- Y2Rh6Al3B [P-6m2]: LDA density of states within about 0.4 eV of the Fermi level 0.429 states/eV per atom
- Hf2ZrNbO8 [P-42m]: LAK density of states within about 0.4 eV of the Fermi level 0.403 states/eV per atom
- CsMnC3N3 [Fm-3m]: PBEsol density of states within about 0.4 eV of the Fermi level 0.233 states/eV per atom, spin polarisation near the Fermi level -90.30 %, largest spin moment on one atom 1.443 μB
- TaCrNi6 [Pmm2]: r2SCAN density of states within about 0.4 eV of the Fermi level 0.864 states/eV per atom, largest spin moment on one atom 2.647 μB
- NbMoAs4 [P2/m], shear strain of +0.75% between the [010] and [001] directions: r2SCAN density of states within about 0.4 eV of the Fermi level 0.337 states/eV per atom, energy relative to the unstrained cell 0.363 meV/atom, shear stress 0.885 GPa
- NpSb2 [Cmce]: PBEsol+SOC density of states within about 0.4 eV of the Fermi level 1.883 states/eV per atom, largest spin moment on one atom 3.223 μB, largest orbital moment on one atom, in size 3.291 μB; vs measured: ordered moment = 1.9 μB (LaSb2 type, for Np)
- Ta5Ga6 [Cmmm]: PBEsol density of states within about 0.4 eV of the Fermi level 0.441 states/eV per atom
- Ta2WO8 [Cm]: PBEsol density of states within about 0.4 eV of the Fermi level 0.068 states/eV per atom